First-principles data

KLiF2 in P4/nmm by HSE06 → calculated electronic band gap 9.1 eV
CsCuTe3 in C2/c by HSE06 → calculated electronic band gap 1.0 eV
molybdenum ditelluride in P-6m2 by rev-vdW-DF2 → calculated electronic band gap 0.8 eV [experiment: MoTe2 (phase not stated): band gap 1.0 eV (layer-type structure)]
MgHgO2 in R-3m by HSE06 → calculated electronic band gap 3.2 eV
Sr2Bi2O2Te3 in C2/m by an optimally tuned hybrid with spin-orbit coupling → calculated electronic band gap 1.0 eV
Sr4Ta6O19 in I23 by HSE06 → calculated electronic band gap 3.8 eV
AlSn16(BF4)7F28 in Cm by HSE06 → calculated electronic band gap 5.1 eV
Sr2Mn2O5 in Pbam by HSE06 → calculated electronic band gap 3.1 eV
Ca2MnPd7P3 in I-4m2 by r2SCAN → calculated electronic band gap 0.0 eV
LiLa2CuW4O16 in P1 by HSE06 → calculated electronic band gap 2.9 eV
Yb2Sn2O7 in Fd-3m by HSE06 → calculated electronic band gap 4.1 eV
CsGaP in Immm by HSE06 → calculated electronic band gap 0.3 eV
SiTeS in P21/c by r2SCAN+rVV10 → calculated electronic band gap 1.7 eV
La2MgTiO6 in R-3 by HSE06 → calculated electronic band gap 5.0 eV
BiRuO5 in P1 by r2SCAN+rVV10 → calculated electronic band gap 0.3 eV
Zn8P8TeSe8S15 in P1 by G0W0 with spin-orbit coupling → calculated electronic band gap 2.8 eV
KGaTe2 in I-42d by DD-r2SCANH with spin-orbit coupling → calculated electronic band gap 2.5 eV
GdHg2Sn in Fm-3m by r2SCAN → calculated electronic band gap 0.0 eV
Hf5TiN6 in C2/m by r2SCAN → calculated electronic band gap 0.0 eV
Cu8ScGa7O16 in C2/m by r2SCAN → calculated electronic band gap 1.4 eV
SrCu16Cd7Sn8S32 in I-42m by r2SCANh → calculated electronic band gap 1.0 eV
Ca6MnO7(OH) in I4mm by r2SCAN → calculated electronic band gap 1.9 eV
RaNb2O6 in P21/c by HSE06 → calculated electronic band gap 4.1 eV
Mg7NiIn8F40 in P-1 by HSE06 → calculated electronic band gap 5.2 eV